First-principles data

3C-silicon carbide, Al at an interstitial site, charge state +3, free-carrier scattering neglected, defect concentration 1 × 10²⁰ cm⁻³ by r²SCAN + T-matrix and Boltzmann transport (remark: this method missed its lab check on dopants that give free carriers; the defect's scattering is probably a little low; may not be converged in the phonon mesh) -> phonon thermal conductivity at 200 K 465 W/(m K), phonon thermal conductivity at 400 K 212 W/(m K), phonon thermal conductivity at 600 K 143 W/(m K)